When the second transition state in the aqueous oxidation of the Ge-H bond of GeH(SiH3)F-H (a cluster model of SiGe) by peracetic acid (3 further explicit waters, etchant at 1 mol/L, multistep oxidation; at this point: Ge-O forms, H-O forms, Ge-H breaks and O-O breaks) is calculated with B3LYP-D4/C-PCM, the Ge-H distance (bond to the leaving group) is 1.633 Å, the magnitude of the imaginary frequency is 784 cm-1, the Ge-O distance (forming bond) is 2.996 Å and the angle between the forming bond and the bond to the leaving group is 6 degrees.
We ran r²SCAN+rVV10 on rescaled rev-vdW-DF2 geometries on As in place of one Cu atom 1.2 Å below the Cu(110) surface (As relaxes off the site) (remark: the same calculation in rev-vdW-DF2 missed its lab check on pure metals) and found that its substitution energy (As taken from gaseous AsH3 minus 3/2 H2, Cu returned to solid Cu) is -1.14 eV and its segregation energy (from the like site 3.7 Å deep, negative if this site is favored) is -0.82 eV.
We ran RPBE on Hf_Co in fluorite-type cobalt disilicide (Fm-3m) (remark: not checked against measurements) and found that its lowest principal value of the elastic dipole (positive if it expands the crystal) is 5.8 eV, its middle principal value of the elastic dipole (positive if it expands the crystal) is 24.4 eV and its highest principal value of the elastic dipole (positive if it expands the crystal) is 24.4 eV.
We ran DFT-r2SCAN on polar orthorhombic (Pca21) ZrO2 with Pb on 9.38% of the cation sites and compensating vacancies on 4.69% of the O sites (stress-free, one quasi-random Zr29Pb3O61 cell, single domain, axis 1 the long one and 3 along the polarization as counted from fluorite) (remark: not checked against measurements) and found that its elastic constant C44 is 71 GPa, its elastic constant C55 is 60 GPa and its elastic constant C66 is 81 GPa.
We ran DD-r²SCAN on Cu_Si in diamond cubic silicon (Fd-3m) (net spin 0 μB at charge -1 and 1 μB at charge -2) (remark: the spin is unsure; such values missed their lab check) and found that its emission width at 0 K (hole capture at charge -2) is 0.11 eV.
We ran r²SCAN+rVV10 on the reaction P-O + NH3 → P-NH2 + H-O of one molecule with one P-O bond in borophosphosilicate glass with three B and two P to 14 Si (modelled as Si28B6P4O75) (at one 1.57 Å bond picked as typical, with the attacked P bonded to 4 O, and the leaving O to 1 P and 1 Si at an angle of 138° to the bond, at the transition state) (remark: the glass is a bond-switching model; the highest of 2 saddles; the H passes by way of another atom; a higher saddle may lie on the way) and found that its imaginary wavenumber with the rest of the glass held still is 1325 cm-1, its distance from the attacked P to the leaving O is 1.65 Å, its distance from the attacked P to the molecule's N is 1.89 Å, its distance from the molecule's N to the transferred H is 1.28 Å and its distance from the leaving O to the transferred H is 3.27 Å.
We ran r²SCAN+rVV10 on Ce-substituted Pca2₁ Hf0.25Zr0.75O2, 6.25% of cation sites (stress-free, one quasi-random Zr23Hf7Ce2O64 cell, uniform polarization reversal through the tetragonal structure) and found that its volume per cation site (at the transition state) is 34.20 Å³ and its computed band gap (at the transition state) is 2.59 eV.
We ran rev-vdW-DF2 on an ordered monolayer of the thiol C6H6S (R-SH → RS* + ½ H2, R = phenyl) on bare Mo(110) (remark: not checked against measurements; a small difference, which magnifies errors) and found that its reaction energy per added molecule (on going from 3.58 to 4.09 per nm², negative if favourable) is -2.2 eV and its reaction energy per added molecule (on going from 4.09 to 4.77 per nm², negative if favourable) is -3.0 eV.
When the aqueous equilibrium [Pd(C3H4N2)(H2O)3]²⁺ ⇌ [Pd(C3H4N2)(OH)(H2O)2]⁺ + H⁺ (ligand, in any protonation state: pyrazole) is calculated with DLPNO-CCSD(T)/CBS//B3LYP-D4 plus ωB97M-V/SMD solvation with no outer waters and a literature proton hydration energy (remark: the same calculation in ωB97M-V/SMD missed its lab check; the method's mean absolute error on like measurements is 4.4 log units), the pKa at 25 °C is -1.5.
We ran rev-vdW-DF2 on the reaction ZrI2* → ZrI* + I* on Si-terminated ZrSi2(021) (axes c < a < b) (remark: this method puts whole depositions too far uphill) and found that its reaction energy (each species adsorbed separately) is 0.07 eV.
When the reaction [C4H9S]* + Ru(tmm)(CO)3 → [C4H9S]Ru(tmm)(CO)2* + CO (Ru(tmm)(CO)3 = tricarbonyl(trimethylenemethane)ruthenium) at a full inhibitor layer of butanethiol (bound by BuSH → C4H9S* + ½ H2; 5.7 per nm²), less one molecule per cell, on bare Ru(0001) (1.57 nm² cell) is calculated with optB88-vdW//r²SCAN+rVV10 (remark: not checked against measurements; from a constrained structure, not a true saddle; the true top may be higher), the transition-state energy (relative to the separated reactants) is 1.31 eV and the activation barrier (from the adsorbed state) is 2.00 eV.
We ran transition-state theory on ωB97M-V//PBE0-D3(BJ) with Lindemann falloff on the gas-phase reaction PtO2 → Pt + O2 (remark: this method missed its lab check on main-group rates; unsure, as CCSD(T) disagrees; spin-contaminated) and found that its log10 of the rate constant in s⁻¹ (300 °C, in 100 Pa of N2) is -20.1.